Compound, Symmetry, Case, Theory, Computed Eg [eV]
Fe4CoPt3, I4/mmm, "+2.4% biaxial strain in the (001) plane, other dimensions held", r2SCAN, 0.00
S2SnSr, #14, -, HSE06@PBE, 1.68